{"formula": "a-InGaZnO4 model prepared by cooling at 270 K/ps", "case": "O atom (bonded to 3 In and 1 Zn; 2.76 Å from the defect) at interstitial H (charge -1; as H on metal; nearest metals Zn at 1.6 Å, In at 1.9 Å, Zn at 2.9 Å, In at 3.1 Å and Ga at 3.2 Å)", "xc": "HSE06 on r2SCAN geometries", "remark": "such values missed their lab check; a learned potential made the glass; usually not the lowest form at this charge", "¹⁷O quadrupolar coupling constant C_Q [MHz]": 1.37}